First-principles data

With LAK on r²SCAN geometries, we obtain for an O atom (neighbours In at 2.07 Å (which has 5 O), In at 2.12 Å (5 O), In at 2.16 Å (5 O); 2.6 Å from the defect) at an O vacancy (charge +2; the missing O was bonded to 3 In and 1 Zn; nearest metals Zn at 2.3 Å, In at 2.3 Å, In at 2.4 Å, In at 2.7 Å and Zn at 3.1 Å) in amorphous In-Ga-Zn oxide (In:Ga:Zn = 10:1:1) (remark: such values missed their lab check; a learned potential made the glass) an oxygen-17 quadrupolar coupling C_Q of 4.40 MHz and an asymmetry parameter of the nuclear quadrupole interaction of 0.28. With LAK on r²SCAN geometries, we obtain for an O atom (bonded to 2 Ga and 1 Zn; 2.93 Å from the defect) at an O vacancy (charge +2; the missing O was bonded to 1 In, 1 Ga and 2 Zn; nearest metals Ga at 2.2 Å, In at 2.4 Å, Zn at 2.7 Å, Zn at 2.9 Å and Ga at 3.3 Å) in amorphous phase of InGaZnO<sub>4</sub> (270 K/ps quench) (remark: such values missed their lab check; a learned potential made the glass) an oxygen-17 quadrupolar coupling C_Q of 5.00 MHz. Calculations on an O atom (bonded to 1 In and 2 Ga; 3.51 Å from the defect) at an O vacancy holding one H (charge +1; as H on metal; the missing O was bonded to 1 In, 1 Ga and 1 Zn; nearest metals Ga at 1.7 Å, Zn at 1.9 Å, In at 2.9 Å, Zn at 3.5 Å and Ga at 3.5 Å) in amorphous multicomponent oxide with In, Ga and Zn cations in a mole ratio of 1:2:1 with HSE06 on r²SCAN geometries (remark: such values missed their lab check; a learned potential made the glass; includes a lasting rearrangement of the glass) yield an oxygen-17 quadrupolar coupling C_Q of 5.96 MHz. With LAK on r²SCAN geometries, we obtain for an O atom (bonded to 2 In and 1 Ga; 3.41 Å from the defect) at an O vacancy holding one H (charge +1; as H on metal; the missing O was bonded to 3 In; nearest metals In at 2.0 Å, In at 2.5 Å, Zn at 2.8 Å, In at 2.9 Å and In at 3.3 Å) in amorphous multicomponent oxide with In, Ga and Zn cations in a mole ratio of 4:2:3 (remark: such values missed their lab check; a learned potential made the glass) an oxygen-17 quadrupolar coupling C_Q of 3.10 MHz. With DFT (r2SCAN), we obtain for an O atom (bonded to 1 In and 2 Ga at 1.84 to 2.11 Å) in amorphous In-Ga oxide (In:Ga = 1:5) (defect-free, quenched sample 1) (remark: such values missed their lab check; a learned potential made the glass) an oxygen-17 quadrupolar coupling C_Q of 5.60 MHz and an asymmetry parameter of the nuclear quadrupole interaction of 0.26. Calculations on an O atom (bonded to 2 Ga and 1 Zn; 3.87 Å from the defect) at interstitial H (charge -1; as a hydroxyl; nearest metals Ga at 2.4 Å, In at 2.7 Å, In at 2.8 Å, Ga at 3.1 Å and Zn at 3.4 Å) in amorphous multicomponent oxide with In, Ga and Zn cations in a mole ratio of 1:3:2 with DFT (r2SCAN) (remark: such values missed their lab check; a learned potential made the glass; metals trap two of the electrons, and in HSE06 such forms are almost never as stable as charge +1) yield an oxygen-17 quadrupolar coupling C_Q of 4.93 MHz and an asymmetry parameter of the nuclear quadrupole interaction of 0.38. Calculations on an O atom (bonded to 1 In and 2 Ga; 2.80 Å from the defect) at an O vacancy (charge +2; the missing O was bonded to 1 In and 2 Ga; nearest metals Ga at 2.1 Å, Ga at 2.3 Å, Ga at 2.5 Å, In at 2.9 Å and Ga at 2.9 Å) in amorphous multicomponent oxide with In, Ga and Zn cations in a mole ratio of 1:4:1 with LAK on r²SCAN geometries (remark: such values missed their lab check; a learned potential made the glass) yield an oxygen-17 quadrupolar coupling C_Q of 4.78 MHz. With DFT (r2SCAN), we obtain for an O atom (bonded to 2 In and 2 Zn; 2.61 Å from the defect) at interstitial H (charge -1; as H on metal; nearest metals Zn at 1.7 Å, In at 2.0 Å, Ga at 2.9 Å, Zn at 2.9 Å and Zn at 3.2 Å) in amorphous In-Ga-Zn oxide (In:Ga:Zn = 3:1:2) (remark: such values missed their lab check; a learned potential made the glass; usually not the lowest form at this charge) an oxygen-17 quadrupolar coupling C_Q of -1.12 MHz and an asymmetry parameter of the nuclear quadrupole interaction of 0.54. With HSE06 on r²SCAN geometries, we obtain for an O atom (bonded to 3 Ga; 2.91 Å from the defect) at an O vacancy holding one H (charge -1; as H on metal; the missing O was bonded to 3 Ga; nearest metals Ga at 1.7 Å, Ga at 1.8 Å, Ga at 2.5 Å, Ga at 3.0 Å and Ga at 3.7 Å) in glassy Ga<sub>2</sub>O<sub>3</sub> (remark: such values missed their lab check; a learned potential made the glass; metals trap two of the electrons, and in HSE06 such forms are almost never as stable as charge +1) an oxygen-17 quadrupolar coupling C_Q of 6.57 MHz. With LAK on r²SCAN geometries, we obtain for an O atom (bonded to 2 In and 2 Zn; 3.01 Å from the defect) at interstitial H (charge -1; as a hydroxyl; nearest metals Zn at 2.4 Å, Ga at 2.5 Å, In at 2.6 Å, In at 2.7 Å and In at 2.8 Å) in amorphous In-Ga-Zn oxide (In:Ga:Zn = 5:1:3) (remark: such values missed their lab check; a learned potential made the glass; metals trap two of the electrons, and in HSE06 such forms are almost never as stable as charge +1) an oxygen-17 quadrupolar coupling C_Q of 1.47 MHz. Calculations on an O atom (bonded to 3 In and 1 Zn at 2.06 to 2.29 Å) in amorphous multicomponent oxide with In, Ga and Zn cations in a mole ratio of 2:2:1 (undefected host, quenched structure no. 3) with LAK on r²SCAN geometries (remark: such values missed their lab check; a learned potential made the glass) yield an oxygen-17 quadrupolar coupling C_Q of 1.95 MHz. With HSE06 on r²SCAN geometries, we obtain for an O atom (bonded to 1 Ga and 3 Zn; 3.83 Å from the defect) at interstitial H (charge +1; as a hydroxyl; nearest metals Ga at 2.5 Å, Zn at 2.5 Å, Zn at 2.5 Å, Zn at 2.6 Å and Zn at 2.9 Å) in amorphous multicomponent oxide with In, Ga and Zn cations in a mole ratio of 1:1:4 (remark: such values missed their lab check; a learned potential made the glass) an oxygen-17 quadrupolar coupling C_Q of 2.42 MHz.